crystal; symmetry; case; functional; remark; result
MnCoFe2; P4/mmm, No. 123; -; rSCAN; -; "density of states within about 0.2 eV of the Fermi level 0.492 states/eV per atom; mean Fermi velocity 2.693 10⁵ m/s; spin polarisation near the Fermi level 63.24 %; largest spin moment on one atom 2.757 μB"
LiO2 (lithium superoxide); Pnnm, No. 58; -; v2-sregTM; -; density of states within about 0.2 eV of the Fermi level 0.549 states/eV per atom
FeAlSi2; Cmcm, No. 63; +4.5% [001] uniaxial strain; PBEsol; -; "density of states within about 0.2 eV of the Fermi level 0.404 states/eV per atom; energy relative to the unstrained cell 17.82 meV/atom; uniaxial stress, positive in tension 9.385 GPa"
CoPdGe2Si2; R-3m, No. 166; in the unit cell of RuPdGe2Si2; r²SCAN; -; density of states within about 0.2 eV of the Fermi level 0.276 states/eV per atom
Au2CuSn4; R-3m, No. 166; -; HISS; doubtful: the k-mesh, or the interpolation on it, may be too coarse; density of states within about 0.2 eV of the Fermi level 0.333 states/eV per atom
Ti2Pd7; C2/m, No. 12; in the unit cell of Ti2Ni7; r²SCAN; -; density of states within about 0.2 eV of the Fermi level 0.650 states/eV per atom
BaPbCoGe2; I4mm, No. 107; in the unit cell of BaPbRhGe2; LDA (VWN); -; density of states within about 0.2 eV of the Fermi level 0.635 states/eV per atom
MnZnB; Cmmm, No. 65; -; PBEsol; -; "density of states within about 0.2 eV of the Fermi level 0.639 states/eV per atom; spin polarisation near the Fermi level -8.41 %; largest spin moment on one atom 0.258 μB"